compound	symmetry	theory	RPA ferromagnetic stabilization energy [meV per magnetic atom]
MnFe2O4	P4122	the RPA on the spins' coupling (on r2SCAN+U's orbitals)	-256